First-principles data

compound & space group & case & functional & remark & result \\
\hline
MnGe4S5 & I4, tetragonal & - & PBEsol & not the ground state & Voigt–Reuss–Hill shear modulus 36.79 GPa; VRH Young's modulus 90.55 GPa; C11 157.4 GPa; C12 29.61 GPa; C13 2.82 GPa; C33 126.7 GPa \\
Ba3ZnAs2O & P4/mmm & - & SevenNet-l3i5 (machine-learned potential) & - & Voigt–Reuss–Hill shear modulus 10.66 GPa; VRH Young's modulus 28.05 GPa; C11 38.72 GPa; C12 11.78 GPa; C13 11.89 GPa; C33 97.42 GPa \\
InGa6Sb7 & R3m, rhombohedral & - & PET-OMat-S (machine-learned potential) & - & Voigt–Reuss–Hill shear modulus 25.90 GPa; VRH Young's modulus 64.46 GPa; C11 79.85 GPa; C12 24.90 GPa; C13 20.26 GPa; C33 87.97 GPa \\
HfTiGe2O8 & C2/m, monoclinic & - & MACE-MPA-0 (machine-learned potential) & - & Voigt–Reuss–Hill shear modulus 106.6 GPa; VRH Young's modulus 270.4 GPa; Poisson's ratio (Hill) 0.268; longitudinal acoustic velocity (polycrystalline average) 7.210 km s⁻¹; transverse acoustic velocity vT in polycrystalline form 4.060 km s⁻¹; Debye temperature (elastic) 610.5 K \\
Zr2Pt3Pd3 & Pmmm, orthorhombic & - & SevenNet-l3i5 (machine-learned potential) & - & Voigt–Reuss–Hill shear modulus 58.98 GPa; VRH Young's modulus 160.4 GPa; Poisson's ratio (Hill) 0.360; longitudinal acoustic velocity (polycrystalline average) 4.449 km s⁻¹; transverse acoustic velocity vT in polycrystalline form 2.080 km s⁻¹; Debye temperature (elastic) 273.6 K \\
FrKNaBi & P-3m1, trigonal & lattice parameters set to FrKNaSb values & PBEsol & - & Voigt–Reuss–Hill shear modulus 7.92 GPa; VRH Young's modulus 19.95 GPa; C11 29.36 GPa; C12 10.71 GPa; C13 9.08 GPa; C33 15.13 GPa \\
Ca2RhPt3 & R-3m, rhombohedral & - & MACE-MPA-0 (machine-learned potential) & - & Voigt–Reuss–Hill shear modulus 55.78 GPa; VRH Young's modulus 145.2 GPa; C11 199.7 GPa; C12 83.31 GPa; C13 79.38 GPa; C33 215.7 GPa \\
Hg4SSeTe2 & P1, triclinic & - & Stillinger-Weber (force field) & - & Voigt–Reuss–Hill shear modulus 16.65 GPa; VRH Young's modulus 44.87 GPa; highest phonon frequency at q = 0 for the cell used in the calculation 327.0 1/cm; configurational energy (I-42m ordering taken as zero) -0.890 meV per atom; Poisson's ratio (Hill) 0.348; longitudinal acoustic velocity (polycrystalline average) 2.967 km s⁻¹ \\
ZnH12TeO9 & R3, rhombohedral & - & PBEsol & - & Voigt–Reuss–Hill shear modulus 17.40 GPa; VRH Young's modulus 45.96 GPa; C11 89.36 GPa; C12 45.36 GPa; C13 17.24 GPa \\
CoRh & P4/nmm, tetragonal & - & MACE-MPA-0 (machine-learned potential) & - & Voigt–Reuss–Hill shear modulus 115.8 GPa; VRH Young's modulus 298.1 GPa; C11 408.0 GPa; C12 102.8 GPa; C13 190.5 GPa; C33 316.3 GPa \\
Sc2InSbO6 & R3, rhombohedral & - & SevenNet-0 (machine-learned potential) & - & Voigt–Reuss–Hill shear modulus 45.48 GPa; VRH Young's modulus 120.7 GPa; C11 200.6 GPa; C12 117.9 GPa; C13 74.70 GPa; C33 145.2 GPa \\
EuAg & Pnma, orthorhombic & - & PET-OMat-S (machine-learned potential) & - & Voigt–Reuss–Hill shear modulus 18.19 GPa; VRH Young's modulus 46.50 GPa; Poisson's ratio (Hill) 0.279; longitudinal acoustic velocity (polycrystalline average) 2.845 km s⁻¹; transverse acoustic velocity vT in polycrystalline form 1.576 km s⁻¹; Debye temperature (elastic) 169.2 K \\
CdAlSbSe & R3m, rhombohedral & - & PET-OMat-S (machine-learned potential) & - & Voigt–Reuss–Hill shear modulus 20.77 GPa; VRH Young's modulus 54.05 GPa; C11 76.11 GPa; C12 30.81 GPa; C13 26.90 GPa; C33 86.73 GPa \\
WNi2Si3 & R3m & - & PET-OMat-S (machine-learned potential) & - & Voigt–Reuss–Hill shear modulus 51.51 GPa; VRH Young's modulus 139.8 GPa; C11 215.9 GPa; C12 122.9 GPa; C13 134.5 GPa; C33 262.0 GPa \\
FeIr2 & P2_1/m, monoclinic & - & PET-OMat-S (machine-learned potential) & - & Voigt–Reuss–Hill shear modulus 195.0 GPa; VRH Young's modulus 481.0 GPa; Poisson's ratio (Hill) 0.234; longitudinal acoustic velocity (polycrystalline average) 5.501 km s⁻¹; transverse acoustic velocity vT in polycrystalline form 3.244 km s⁻¹; Debye temperature (elastic) 453.4 K \\
Ir7In & Fm-3m, cubic & - & SevenNet-0 (machine-learned potential) & - & Voigt–Reuss–Hill shear modulus 73.75 GPa; VRH Young's modulus 204.9 GPa; C11 367.9 GPa; C12 277.6 GPa; C44 102.5 GPa; Poisson's ratio (Hill) 0.389 \\
Li2YScTe4 & P2/m, monoclinic & - & SevenNet-0 (machine-learned potential) & - & Voigt–Reuss–Hill shear modulus 16.40 GPa; VRH Young's modulus 42.54 GPa; Poisson's ratio (Hill) 0.297; longitudinal acoustic velocity (polycrystalline average) 3.385 km s⁻¹; transverse acoustic velocity vT in polycrystalline form 1.819 km s⁻¹; Debye temperature (elastic) 200.2 K \\
Ca2BiI & Imma & - & MACE-MPA-0 (machine-learned potential) & - & Voigt–Reuss–Hill shear modulus 15.08 GPa; VRH Young's modulus 38.89 GPa; highest phonon frequency at q = 0 for the cell used in the calculation 203.5 1/cm; configurational energy (R-3m ordering taken as zero) 38.42 meV per atom; Poisson's ratio (Hill) 0.290; longitudinal acoustic velocity (polycrystalline average) 3.244 km s⁻¹ \\
full-Heusler ZrCo2Ga & Fm-3m & - & PET-OMat-S (machine-learned potential) & - & Voigt–Reuss–Hill shear modulus 68.84 GPa; VRH Young's modulus 179.8 GPa; C11 230.5 GPa; C12 116.0 GPa; C44 77.85 GPa; Poisson's ratio (Hill) 0.306 \\
CsNa2Bi & Pmmn, orthorhombic & lattice parameters set to RbNa2Bi values & PBEsol & - & Voigt–Reuss–Hill shear modulus 5.71 GPa; VRH Young's modulus 15.04 GPa; Poisson's ratio (Hill) 0.317; longitudinal acoustic velocity (polycrystalline average) 2.224 km s⁻¹; transverse acoustic velocity vT in polycrystalline form 1.153 km s⁻¹; Debye temperature (elastic) 114.8 K \\
Ti4Rh4Bi3As & P-43m, cubic & - & PET-OMAD-S (machine-learned potential) & - & Voigt–Reuss–Hill shear modulus 49.15 GPa; VRH Young's modulus 131.6 GPa; C11 204.8 GPa; C12 102.3 GPa; C44 47.82 GPa; Poisson's ratio (Hill) 0.339 \\
Zr3VSi4C8 & P1, triclinic & - & SevenNet-l3i5 (machine-learned potential) & - & Voigt–Reuss–Hill shear modulus 66.54 GPa; VRH Young's modulus 179.0 GPa; Poisson's ratio (Hill) 0.345; longitudinal acoustic velocity (polycrystalline average) 7.984 km s⁻¹; transverse acoustic velocity vT in polycrystalline form 3.885 km s⁻¹; Debye temperature (elastic) 559.2 K \\
SrGeH6 & Fm-3m, cubic & - & PBEsol & - & Voigt–Reuss–Hill shear modulus 11.43 GPa; VRH Young's modulus 30.12 GPa; C11 71.55 GPa; C12 5.64 GPa; C44 4.55 GPa \\
IrCo3Ru & R3m, rhombohedral & - & SevenNet-l3i5 (machine-learned potential) & - & Voigt–Reuss–Hill shear modulus 92.53 GPa; VRH Young's modulus 245.7 GPa; C11 454.2 GPa; C12 236.2 GPa; C13 95.08 GPa; C33 407.9 GPa \\
PtCuO2 & P2/m, monoclinic & - & PBEsol & - & Voigt–Reuss–Hill shear modulus 39.25 GPa; VRH Young's modulus 109.1 GPa; Poisson's ratio (Hill) 0.390; longitudinal acoustic velocity (polycrystalline average) 4.618 km s⁻¹; transverse acoustic velocity vT in polycrystalline form 1.959 km s⁻¹; Debye temperature (elastic) 289.6 K \\
ZrTeS4 & P2/m & - & rev-vdW-DF2 & - & Voigt–Reuss–Hill shear modulus 22.91 GPa; VRH Young's modulus 56.25 GPa; Poisson's ratio (Hill) 0.227 \\
Mg2Nb2Sc & I4/mmm, tetragonal & lattice parameters set to Mg2Hf2Sc values & SevenNet-0 (machine-learned potential) & - & Voigt–Reuss–Hill shear modulus 12.21 GPa; VRH Young's modulus 33.77 GPa; C11 56.97 GPa; C12 35.07 GPa; C13 49.78 GPa; C33 75.32 GPa \\
Sc4Ir3 & R-3m, rhombohedral & - & PET-OMat-S (machine-learned potential) & - & Voigt–Reuss–Hill shear modulus 45.21 GPa; VRH Young's modulus 121.3 GPa; C11 189.5 GPa; C12 95.87 GPa; C13 102.8 GPa; C33 166.0 GPa \\
V5Mo & P-3m1, trigonal & - & MACE-MPA-0 (machine-learned potential) & - & Voigt–Reuss–Hill shear modulus 36.34 GPa; VRH Young's modulus 102.8 GPa; C11 248.8 GPa; C12 172.9 GPa; C13 183.1 GPa; C33 220.8 GPa \\
Zr3NbSb2As2 & P-6m2, hexagonal & - & SevenNet-0 (machine-learned potential) & - & Voigt–Reuss–Hill shear modulus 21.71 GPa; VRH Young's modulus 60.57 GPa; C11 102.3 GPa; C12 82.86 GPa; C13 97.38 GPa; C33 136.9 GPa \\
Ca2CoZnO2S2 & P3m1, trigonal & - & CHGNet 0.3.0 (machine-learned potential) & - & Voigt–Reuss–Hill shear modulus 16.92 GPa; VRH Young's modulus 46.16 GPa; C11 83.01 GPa; C12 47.23 GPa; C13 44.69 GPa; C33 71.60 GPa \\
Pt5Cd & Cmmm, orthorhombic & - & SevenNet-l3i5 (machine-learned potential) & - & Voigt–Reuss–Hill shear modulus 50.15 GPa; VRH Young's modulus 139.5 GPa; Poisson's ratio (Hill) 0.391; longitudinal acoustic velocity (polycrystalline average) 3.886 km s⁻¹; transverse acoustic velocity vT in polycrystalline form 1.645 km s⁻¹; Debye temperature (elastic) 218.7 K \\